First-principles data

Q: What does HSE06-D3(BJ)//r2SCAN+rVV10 give for a neutral In atom on Si's site in H-covered Si(001)-2×1, strained by −1.5% in its plane (2.29 nm² cell) (remark: r2SCAN+rVV10 missed its lab check; its electronic state is in doubt)?
A: The segregation energy from the ninth atomic layer to the top atomic layer (negative if favourable) is -0.45 eV, the segregation energy from the ninth atomic layer to the second atomic layer (negative if favourable) is -0.21 eV, the segregation energy from the ninth atomic layer to the third atomic layer (between the dimer rows) (negative if favourable) is -0.43 eV, the segregation energy from the ninth atomic layer to the third atomic layer (under a dimer row) (negative if favourable) is 0.11 eV, the segregation energy from the ninth atomic layer to the fourth atomic layer (between the dimer rows) (negative if favourable) is -0.28 eV and the segregation energy from the ninth atomic layer to the fourth atomic layer (under a dimer row) (negative if favourable) is 0.25 eV.

Q: What does r2SCAN+rVV10 give for a neutral Sb atom on Si's site in H-terminated Si(001)-(2×1) (computational cell spanning 2.36 nm^2) (remark: this method missed its lab check; a state is metallic, and so sensitive to the k-mesh)?
A: The segregation energy from the ninth atomic layer to the top atomic layer (negative if favourable) is 0.35 eV, the segregation energy from the ninth atomic layer to the second atomic layer (negative if favourable) is -0.07 eV, the segregation energy from the ninth atomic layer to the third atomic layer (between the dimer rows) (negative if favourable) is -0.06 eV, the segregation energy from the ninth atomic layer to the third atomic layer (under a dimer row) (negative if favourable) is 0.10 eV, the segregation energy from the ninth atomic layer to the fourth atomic layer (between the dimer rows) (negative if favourable) is -0.07 eV and the segregation energy from the ninth atomic layer to the fourth atomic layer (under a dimer row) (negative if favourable) is 0.15 eV.

Q: What does RPBE//r2SCAN+rVV10 give for a neutral Pb atom on Si's site in clean strained-Si (001) surface (2×1, −1.5% in-plane strain) (2.29 nm² simulation cell) (remark: r2SCAN+rVV10 missed its lab check)?
A: The segregation energy from the ninth atomic layer to the top atomic layer (negative if favourable) is -2.02 eV, the segregation energy from the ninth atomic layer to the second atomic layer (negative if favourable) is -0.69 eV, the segregation energy from the ninth atomic layer to the third atomic layer (between the dimer rows) (negative if favourable) is -0.44 eV, the segregation energy from the ninth atomic layer to the third atomic layer (under a dimer row) (negative if favourable) is -0.31 eV, the segregation energy from the ninth atomic layer to the fourth atomic layer (between the dimer rows) (negative if favourable) is -0.32 eV and the segregation energy from the ninth atomic layer to the fourth atomic layer (under a dimer row) (negative if favourable) is 0.01 eV.

Q: What does rev-vdW-DF2//r2SCAN+rVV10 give for a neutral S atom on Si's site in clean Si(001)-2×1, strained by −1.5% in its plane (2.29 nm² cell) (remark: r2SCAN+rVV10 missed its lab check; its electronic state is in doubt; may include the trapping of the dopant's carrier)?
A: The segregation energy from the ninth atomic layer to the top atomic layer (negative if favourable) is -2.91 eV, the segregation energy from the ninth atomic layer to the second atomic layer (negative if favourable) is -1.06 eV, the segregation energy from the ninth atomic layer to the third atomic layer (between the dimer rows) (negative if favourable) is -0.13 eV, the segregation energy from the ninth atomic layer to the third atomic layer (under a dimer row) (negative if favourable) is -0.99 eV, the segregation energy from the ninth atomic layer to the fourth atomic layer (between the dimer rows) (negative if favourable) is -0.22 eV and the segregation energy from the ninth atomic layer to the sixth atomic layer (negative if favourable) is -0.06 eV.

Task: estimate the RPBE//r2SCAN+rVV10 result for a neutral Te atom on Si's site in Si(001)-(2×1)-H surface with the in-plane lattice strained +1.5% from its unstrained value (2.44 nm² simulation cell) (remark: r2SCAN+rVV10 missed its lab check).
Answer: segregation energy from the ninth atomic layer to the top atomic layer (negative if favourable) -0.79 eV, segregation energy from the ninth atomic layer to the second atomic layer (negative if favourable) -0.46 eV, segregation energy from the ninth atomic layer to the third atomic layer (between the dimer rows) (negative if favourable) -0.15 eV, segregation energy from the ninth atomic layer to the fourth atomic layer (between the dimer rows) (negative if favourable) -0.13 eV, segregation energy from the ninth atomic layer to the fourth atomic layer (under a dimer row) (negative if favourable) 0.27 eV and segregation energy from the ninth atomic layer to the sixth atomic layer (negative if favourable) 0.00 eV

Q: What does r2SCAN+rVV10 give for a neutral Pb atom on Ge's site in Cl-covered Ge(001)-2×1 (1.28 nm² cell) (remark: this method missed its lab check)?
A: The segregation energy from the ninth atomic layer to the top atomic layer (negative if favourable) is -0.20 eV, the segregation energy from the ninth atomic layer to the second atomic layer (negative if favourable) is -0.16 eV, the segregation energy from the ninth atomic layer to the third atomic layer (between the dimer rows) (negative if favourable) is -0.23 eV, the segregation energy from the ninth atomic layer to the third atomic layer (under a dimer row) (negative if favourable) is 0.03 eV, the segregation energy from the ninth atomic layer to the fourth atomic layer (between the dimer rows) (negative if favourable) is -0.17 eV and the segregation energy from the ninth atomic layer to the fourth atomic layer (under a dimer row) (negative if favourable) is 0.12 eV.